Calculated properties

| Formula | System | Method | Remark | Result |
|---|---|---|---|---|
| gas-phase ion-pair formation e⁻ + Sr(allyl) → Sr⁺ + allyl⁻ + e⁻ | - | ωB97M-V//ωB97X-D3(BJ) | not checked against measurements | thermochemical threshold energy at 0 K 6.73 eV |
| amorphous InGaZnO4 (cooled at 270 K/ps) | Ga atom (bonded to 4 O; 2.48 Å from the defect) at an O vacancy (charge +2; the missing O was bonded to 1 In, 1 Ga and 1 Zn; nearest metals Zn at 2.0 Å, In at 2.3 Å, Ga at 2.5 Å, Zn at 3.1 Å and In at 3.3 Å) | DFT-r2SCAN | such values missed their lab check; a learned potential made the glass | quadrupole coupling C_Q of ⁷¹Ga -21.9 MHz; field-gradient asymmetry η 0.88 |
| cyclo[CH(SiCl2)CHCHCHCH] adsorbed on Si-terminated TiSi(210) (axes b < c < a) | - | r2SCAN+rVV10//rev-vdW-DF2 | the same calculation in rev-vdW-DF2 missed its lab check | formation energy (against HCl(g), SiH4(g), CH4(g) and H2(g)) 3.05 eV |
| hydroxylated monoclinic HfO₂ (-111) facet with 2.3 terminal OH and 2.3 μ-OH groups per nm² | C atom (bonded to 2 H, N and C; one of 2 alike) of intact adsorbed trimethyl(pyrrolidino)silane, adsorbate coverage of 0.76 per nm² | r2SCAN+rVV10 | - | bond length C-H 1.09 Å; bond length C-N 1.52 Å; bond length C-C 1.53 Å; height above the adsorbate-free surface's top heavy atom 1.5 Å |